[r²SCAN+U] monoclinic BaMn2FeSi2O9 (C2): magnetization M = 0.27 μ_B/atom
[r²SCAN+rVV10] trigonal HgPaSnI6 (P-31c): magnetization M = 0.00 μ_B/atom
[r²SCAN+U] trigonal Ag6Mn3Cl14 (P3): magnetization M = 0.57 μ_B/atom
[DFT-r2SCAN] monoclinic Lu2Cr2C3 (C2/m): magnetization M = 0.00 μ_B/atom
[DFT-r2SCAN] tetragonal Ce2Sc2Si2O (I4/mmm): magnetization M = 0.51 μ_B/atom
[DFT-r2SCAN] monoclinic La4Sn2N (P21/m): magnetization M = 0.12 μ_B/atom
[DFT-r2SCAN] orthorhombic Zr8FeIr3 (C222): magnetization M = 0.00 μ_B/atom
[DFT-r2SCAN] cubic Sr2Ca6Pd (Fm-3m): magnetization M = 0.14 μ_B/atom
[DFT-r2SCAN] tetragonal LaYMn4Si4 (P4/mmm): magnetization M = 0.00 μ_B/atom
[r²SCAN+rVV10] rhombohedral K3Cr3TaSe8 (R-3m): magnetization M = 0.67 μ_B/atom
[r²SCAN+rVV10] SrZrSb (P4/nmm): magnetization M = 0.00 μ_B/atom
[r²SCAN+U] triclinic Cs2Ni(NO3)4 (P-1): magnetization M = 0.11 μ_B/atom